Computed values

| formula | symmetry | case | theory | remark | electron effective mass [m0] |
|---|---|---|---|---|---|
| C32H34N2O2S2 | P-1, triclinic | under 4.5 GPa pressure | HSE06+D3(BJ) | doubtful | 1.53 |